Computed values

HSE predicts that a N_O center in anatase titanium(IV) oxide (net magnetization 2 μB (q = +3), 1 μB (q = +2), metastable geometry for q = +2) (remark: one charge is never the lowest (negative U)) has a total mass-weighted distortion ΔQ (+3/+2) of 2.45 amu^½ Å and a maximum ionic displacement between the +3 and +2 charge states of 0.30 Å.